Calculated properties

ωB97M-V/SMD//B3LYP-D4 with no outer waters run on aqueous conversion of [Sr(C2O4)(H2O)6] (square antiprismatic, singlet, ligand bound by 2 carboxyl O) to [Sr(C2O4)(H2O)6] (capped octahedral, singlet, ligand bound by 1 carboxyl O), ligand, in any protonation state: oxalate (remark: not checked against measurements) finished: standard Gibbs energy change at 25 °C = 13.8 kJ/mol
PBE0-D3(BJ)/SMD//B3LYP-D4 with no outer waters run on aqueous conversion of [CrO2(O2)(H2O)] (roughly trigonal bipyramidal, singlet, ligand bound by 2 O) to [CrO2(O2)(H2O)2] (trigonal prismatic, singlet, ligand bound by 2 O), balanced by liquid water; ligand, in any protonation state: peroxide (remark: not checked against measurements) finished: standard Gibbs energy change at 25 °C = 32.3 kJ/mol
r2SCAN-D4/SMD//B3LYP-D4 with no outer waters run on aqueous conversion of [Co(C4H13N3)(H2O)3]²⁺ (octahedral, quartet, ligand bound by 3 amine N) to [Co(C4H13N3)(H2O)2]²⁺ (trigonal bipyramidal, quartet, ligand bound by 3 amine N), balanced by liquid water; ligand, in any protonation state: diethylenetriamine (remark: not checked against measurements) finished: standard Gibbs energy change at 25 °C = 3.6 kJ/mol
PBE0-D3(BJ)/SMD//B3LYP-D4 with no outer waters run on the aqueous conversion of [Bi(NH3)(H2O)7]³⁺ (dodecahedral, singlet) to [Bi(NH3)(H2O)5]³⁺ (pentagonal pyramidal, singlet), balanced by liquid water (remark: not checked against measurements) finished: standard Gibbs energy change at 25 °C = 12.8 kJ/mol